Within r2SCAN+rVV10, the (021) face of triclinic Ga3Mo(NO2)4(NO3)16 (P1) (remark: perhaps lowered by a distortion) is found to have a surface energy σ of 0.21 J m-2.
Within r²SCAN, the (100) face of fcc iron is found to have a surface energy σ of 2.35 J m-2. As measured, Fe (γ, Fm-3m) has a mean surface energy of 2.15 J/m² (high temperature, printed temperature unit doubtful).
The (011) face of gamma-potassium carbonate was studied in r2SCAN+rVV10 (remark: perhaps lowered by a distortion), where its surface energy σ equals 0.46 J m-2.
The (100) face of tetragonal CaZn7Sn8As16 (I-4) was studied in r²SCAN (remark: may be polar), where its surface energy σ equals 0.73 J m-2.
The (010) surface of ZnAl10O16 (Cm) was studied in r²SCAN, where its surface energy σ equals 1.84 J m-2.
The (211) surface of Ca3TlN (Pm-3m) was studied in PBEsol, where its surface energy σ equals 0.91 J m-2.
Within r2SCAN+rVV10, the (100) face of tetragonal MgHgSi2P4 (I-4) is found to have a surface energy σ of 1.16 J m-2.
Within r2SCAN+rVV10, the (100) face of cubic In32P31F (P-43m) is found to have a surface energy σ of 1.02 J m-2.